Crystal, Space group, Case, Method, Remark, Result
InP, -, "Nb on the In site, charge state 0, 2 unpaired spins", PBEsol (partly with r²SCAN force constants) + T-matrix and Boltzmann transport, "the same calculation in r2SCAN missed its lab check; leaves out scattering by the defect's spin or reorientation; from a small supercell, whose images affect the defect strongly", κ_lat(300 K) at a defect concentration of 1×10¹⁷ cm⁻³ 51.1 W/mK; lattice component of the thermal conductivity at 300 K with 1 × 10¹⁸ defects per cm³ 50.6 W/mK; phonon contribution to the thermal conductivity at 300 K with 1 × 10¹⁹ defects per cm³ 46.2 W/mK; lattice contribution to the thermal conductivity at 300 K with 1 × 10²⁰ defects per cm³ 29.7 W/mK; 300 K lattice thermal conductivity at a defect density of 1E21 cm-3 14.3 W/mK
the gas-phase reaction BiMe2(CF3) → BiMe2 + CF3, -, -, a collision-limit estimate on ωB97M-V//PBE0-D3(BJ), not checked against measurements, log10 of the upper limit to the high-pressure-limit rate constant (s⁻¹) at 200 °C -6.3; log10 of the upper limit to the high-pressure-limit rate constant (s⁻¹) at 300 °C -2.0; log10 of the upper limit to the high-pressure-limit rate constant (s⁻¹) at 400 °C 1.0
low-density a-InGaZnO₄ (ρ = 5.53 g/cm³), -, "In atom (bonded to 4 O; to 5 O without the defect; 2.83 Å from the defect) at an O vacancy holding one H (charge +1; as H on metal; the missing O was bonded to 3 In and 1 Zn; nearest metals In at 1.8 Å, In at 2.5 Å, In at 2.8 Å, In at 2.9 Å and Zn at 3.0 Å)", HSE06 on r²SCAN geometries, "such values missed their lab check, which had only other elements; a learned potential made the glass; the sign means little, as η is near 1", ¹¹⁵In quadrupolar coupling constant C_Q -199 MHz
SiClF adsorbed on the (010) surface of NiSi with mixed Ni/Si termination (lattice parameters b < a < c), -, -, rev-vdW-DF2, this method missed its lab check, "formation energy ΔE_f with respect to gaseous HF, SiH₄, HCl and H₂ -3.13 eV"
the gas-phase dissociation AlMe(NMe2)2 → Al(NMe2)2 + CH3, -, -, PBE0-D3(BJ)//ωB97X-D3(BJ), not checked against measurements, bond dissociation energy (BDE) at 0 K 3.46 eV
monoclinic HfO₂, -, "Ti interstitial defect, charge -1, spin 1/2, about C1 symmetry, nucleus: Hf with 7 O at 2.10 to 2.30 Å and 1 Ti at 2.51 Å, 2.51 Å from the atom with the most spin", HSE, "hardly checked against measurements for such a metal; the orbital term is left out, and may be large; the isotropic part lacks core polarization", isotropic hyperfine coupling constant of ¹⁷⁷Hf -5.97 MHz; axial part (A∥ − A_iso)/2 of the ¹⁷⁷Hf hyperfine tensor 3.20 MHz
OH-terminated amorphous SiO₂ (4.1 OH nm⁻²), -, "reaction O-H* + HfCp(NMe2)3 → O-Hf(C5H5)(NMe2)2* + HNMe2 (HfCp(NMe2)3 = (cyclopentadienyl)tris(dimethylamido)hafnium) at a full inhibitor layer of acetic acid (bound by AcOH + OH* → C2H3O2* + H2O; 3.4 per nm²), supercell area 1.45 nm², p_gas = 10 Pa", transition-state theory on HSE06-D3(BJ)//r²SCAN+rVV10, not checked against measurements; an unconfirmed saddle; one patch of a glass that a learned potential made; the slab has a lower form; with estimated vibrations, "Arrhenius parameter E_a for the rate constant from the adsorbed state at 250 °C 0.95 eV; log10 k_fwd (k_fwd in s⁻¹, adsorbed reactant) at 250 °C 1.1; lg(k_rev/s⁻¹), T = 250 °C 12.5; log10 of the reactive sticking probability at 250 °C -11.2"
clean Ag(111), -, "ordered monolayer of the phosphonic acid C18H39O3P (R-PO(OH)2 → RPO3H* + ½ H2, R = octadecyl), Γ = 4.63 molecules nm⁻², 1/cell", BEEF-vdW on rev-vdW-DF2 geometries, not checked against measurements, SAM formation energy per molecule vs the unfunctionalized surface and gas-phase precursor (negative if exothermic) -1.66 eV; WF of the uncoated surface 4.64 eV
amorphous InGaZnO_x (In/Ga/Zn molar ratio 5/1/6), -, "Ga atom (bonded to 4 O; 2.62 Å from the defect) at interstitial H (charge +1; as a hydroxyl; nearest metals Zn at 2.4 Å, Zn at 2.5 Å, In at 2.5 Å, Zn at 2.5 Å and Ga at 2.6 Å)", r²SCAN, such values missed their lab check; a learned potential made the glass, C_Q(⁷¹Ga) 16.2 MHz; asymmetry η_Q of the quadrupole coupling tensor 0.26
gas-phase dissociative ionization e⁻ + TiCpMe → TiCp⁺ + CH3 + 2 e⁻, -, -, B2GP-PLYP-D3(BJ)//ωB97X-D3(BJ), not checked against measurements, thermochemical threshold at 0 K 8.47 eV
second transition state in the aqueous cleavage of the Zr-N bond of Zr(OH)3-NHZr(OH)3 (a cluster model of the oxidised surface of a nitride of Zr) by F⁻, -, "3 further explicit waters, etchant at 1 mol/L, a path on which the metal first binds the new group; at this point: Zr-N breaks", ωB97M-V/SMD//B3LYP-D4, -, Wiberg bond order between the central Zr and the leaving N 0.06; IAO partial charge of the central Zr 1.79 e; IAO charge q(N) of the leaving atom -1.01 e
AlN(101̄0) with all Al on-top sites singly occupied by NH₂ and all N on-top sites by H, -, "band of the bend of NH bonded to Al and Si (the higher in wavenumber of 2 such; one mode per cell) at the reacting site after the step N-H* + SiMe3(NMe2) → N-SiMe3* + HNMe2, supercell cross-section 0.9 nm²", GGA-PBEsol, "not checked against measurements; the product may have lower forms; rough, from few k-points", per-cell infrared absorption intensity summed over x and y in the surface plane 2.7 km/mol
reaction IrCl₃* + Al* → IrCl₂* + AlCl* on the Ir(111) surface, -, -, RPBE//rev-vdW-DF2, a lower minimum lies just before the saddle; the top lies below the separated reactants or products, transition-state energy relative to the separately adsorbed reactants -0.40 eV
clean Cu(111), -, "Si atom (bonded to 3 O and C) of intact adsorbed Si(nPr)(OMe)3, adsorbed at an areal density of 0.67/nm²", r²SCAN+rVV10, -, min. Si-O bond distance 1.62 Å; largest bonded Si–O distance 1.66 Å; bonded Si–C distance 1.84 Å; vertical position with respect to the top non-H surface atom prior to adsorption 3.4 Å
"aqueous cleavage of the Si-H bond of Si-H at a corner of a ten-atom cage cut from silicon and capped with H, as on a (111) face (a cluster model of silicon) by F⁻", -, "extra explicit waters: 3, etchant: 1 M, mechanism: associative, path: alternative to the lowest found", LC-ωPBE-D3(BJ)/SMD//B3LYP-D4, this method missed its lab check, maximum Gibbs energy rise from the reactants or any minimum to a later transition state at 25 °C 163.2 kJ/mol
gas-phase reaction of Nb(SH) with a free electron to produce Nb and the SH⁻ anion, -, -, ωB97M-V//ωB97X-D3(BJ), not checked against measurements, thermochemical threshold at 0 K 1.25 eV
splitting of Al(C₂H₅)Br₂* into AlBr₂* and C₂H₅* on Al-terminated γ-TiAl(110), -, -, RPBE//rev-vdW-DF2, this method puts whole depositions too far uphill, ΔE of reaction with adsorbates at infinite separation 0.10 eV
surface dissociation step H₂(ad) → 2 H(ad) on molybdenum(110) with a pre-existing bromine coverage of 3.6 atoms per nm², -, cell cross-section 1.12 nm^2, r²SCAN+rVV10//rev-vdW-DF2, not checked against measurements, ΔE of reaction with adsorbates at infinite separation -1.14 eV
clean Si₀.₇₅Ge₀.₂₅(001)-(2×1) surface of a layer commensurate with the silicon lattice (−1.0% in-plane strain), -, "reaction C (adatom) + Si (top layer) → C (top layer) + Si (adatom) (an adatom's exchange into the top layer), periodic surface cell, 2.36 nm²", r²SCAN+rVV10, one random arrangement of the alloy, lower bound on the magnitude of the imaginary frequency at the transition state 112 cm^-1
gas-phase reaction SiH2(NEt2)2 + NH3 → SiH2(NH2)(NEt2) + HNEt2, -, -, transition-state theory on CCSD(T)//PBE0-D3(BJ), not checked against measurements; the barrier from the reactants' complex may be much higher, log10 of the reaction frequency per molecule (s⁻¹) in 100 Pa of co-reactant at 200 °C -11.6; log10 of the reaction frequency per molecule (s⁻¹) in 100 Pa of co-reactant at 300 °C -9.3; log10 of the reaction frequency per molecule (s⁻¹) in 100 Pa of co-reactant at 400 °C -7.6
bixbyite In2O3, Ia-3, "N on O's site next to Si on In's site, charge +3, spin 1/2, on the In site with 6 O at a mean 2.19 Å, about C1 symmetry, nucleus: In with 6 O at 2.12 to 2.31 Å, 3.21 Å from the atom with the most spin", PBEsol on HSE06 geometries, -, ¹¹⁵In nuclear quadrupole coupling constant 169 MHz; integrated spin magnetization in the atom's Voronoi volume 0.011 electrons
elementary step CHCCHCCHCHO* + * → CHCCHCCHCO* + H* on Ru(0001), -, -, rev-vdW-DF2, not checked against measurements, ΔE of reaction with adsorbates at infinite separation -0.46 eV
amorphous indium-gallium oxide (1:2 In:Ga), -, "H atom (of a hydroxyl; nearest O at 0.989 and 1.80 Å; its O has In at 2.16 Å (which has 6 O), In at 2.20 Å (5 O), Ga at 2.26 Å (6 O)) at interstitial H (charge +1; as a hydroxyl; nearest metals Ga at 2.3 Å, In at 2.5 Å, In at 2.5 Å, Ga at 2.7 Å and Ga at 2.9 Å)", HSE06 on r²SCAN geometries, "such values missed their lab check, which had only other elements; a learned potential made the glass", electric quadrupole coupling constant C_Q of the ²H nucleus 0.220 MHz; asymmetry η_Q of the quadrupole coupling tensor 0.08
isolated neutral O–Ge atom pair, -, best candidate found for the electronic ground state, scalar-relativistic r²SCAN, -, highest occupied orbital eigenvalue ε_H at 1 Å -5.15 eV; highest occupied orbital eigenvalue ε_H at 1.1 Å -6.11 eV; highest occupied orbital eigenvalue ε_H at 1.2 Å -6.72 eV; highest occupied orbital eigenvalue ε_H at 1.3 Å -7.10 eV; highest occupied orbital eigenvalue ε_H at 1.4 Å -7.34 eV